DFT results

Task: estimate the r2SCAN+rVV10 result for the reaction Al-O + HF → Al-F + H-O of one molecule with one Al-O bond in glassy HfAl$_{2}$O$_{5}$ (in the product state for one representative 1.82 Å Al–O bond, attacked Al initially coordinated by 5 O, leaving O by 3 Al at 98° and 132° to that bond) (remark: a learned potential made the glass; other bonds change too; the molecule splits at another bond first; the attacked bond doesn't fully break).
Answer: attacked-Al Bader charge 2.52 e, Bader charge on the leaving O atom -1.50 e, Bader charge of the molecule-derived F -0.90 e and net atomic charge of the transferred H from Bader analysis 0.63 e

Q: What does r2SCAN+rVV10 give for the reaction Al-O + NH3 → Al-NH2 + H-O of one molecule with one Al-O bond in glassy Al$_{2}$O$_{3}$ (molecular precursor state for attack at Al bonded to 5 O, leaving O bonded to 3 Al at 118° and 148° to the target bond, a single 1.83 Å bond selected for low TS energy) (remark: a learned potential made the glass; other bonds change too)?
A: The attacked-Al Bader charge is 2.51 e, the Bader charge on the leaving O atom is -1.65 e, the Bader charge of the molecule-derived N is -1.40 e and the net atomic charge of the transferred H from Bader analysis is 0.50 e.

Task: estimate the r2SCAN+rVV10 result for the reaction Al-O + HF → Al-F + H-O of one molecule with one Al-O bond in glassy Al$_{2}$SiO$_{5}$ (at one 1.8 Å bond picked as typical, with the attacked Al bonded to 4 O, and the leaving O to 1 Si and 2 Al at angles of 92° and 138° to the bond, at the transition state) (remark: a learned potential made the glass; other bonds change too).
Answer: attacked-Al Bader charge 2.50 e, Bader charge on the leaving O atom -1.58 e, Bader charge of the molecule-derived F -0.83 e and net atomic charge of the transferred H from Bader analysis 0.68 e